Simulation summary

r2SCAN predicts that Zr2FePd9 [No. 123] has a density of states within about 0.4 eV of the Fermi level of 0.348 states/eV per atom, a spin polarisation near the Fermi level of -24.64 % and a largest spin moment on one atom of 3.699 μB.